compound; space group; functional; splitting of the top two valence bands [eV]
rhombohedral Rb3Bi3ZrS8; R-3m, No. 166; r2SCAN+rVV10; 0.00
monoclinic Rb6HBr3Cl2; C2/m, No. 12; r2SCAN+rVV10; 1.41
monoclinic Sr2YPaP4; P2/m, No. 10; r2SCAN+rVV10; 0.06
trigonal NaSrInF6; P-31c, No. 163; r2SCAN; 0.00
monoclinic Ca3NCl3; P21/m, No. 11; r2SCAN; 0.00
triclinic C14H12O8S; P-1, No. 2; r2SCAN+rVV10; 0.23
Rb2SnTe3; P-1; r2SCAN+rVV10; 0.01
orthorhombic Na3PaS4; Cmmm, No. 65; r2SCAN; 0.11
cubic Sr3Sc2Ge3O12; Ia-3d, No. 230; r2SCAN; 0.00
trigonal Ag2HPO4; P3112, No. 151; r2SCAN; 0.03
rhombohedral Ca7SeBr12; R-3, No. 148; r2SCAN+rVV10; 0.00
monoclinic TiC5H5Cl3; P21/m, No. 11; r2SCAN+rVV10; 0.00
hexagonal Nd3CuGeSe7; P63, No. 173; r2SCAN+rVV10; 0.00
monoclinic Y(SeO3)F; P21/c, No. 14; r2SCAN; 0.00
Tl3AgF6; C2/m; r2SCAN; 0.03
orthorhombic Cs2BaCl4; Pbam, No. 55; r2SCAN+rVV10; 0.00